| Crystal | Symmetry | System | Theory | Substitution energy [eV] |
|---|---|---|---|---|
| Cd3Hg2Te5 | Cm | As substituting for Te (next to 4 Cd), 1 in 15 | r2SCAN | 1.46 |